HSE06 on r2SCAN geometries predicts that a Ga atom (bonded to 5 O; 2.51 Å from the defect) at interstitial H (charge -1; as a hydroxyl; nearest metals Ga at 2.5 Å, Ga at 2.5 Å, Ga at 2.8 Å, Ga at 3.0 Å and Ga at 3.0 Å) in amorphous Ga2O3 (remark: such values missed their lab check; a learned potential made the glass; metals trap two of the electrons, and in HSE06 such forms are almost never as stable as charge +1; includes a lasting rearrangement of the glass) has a ⁷¹Ga quadrupolar coupling constant C_Q of -20.1 MHz.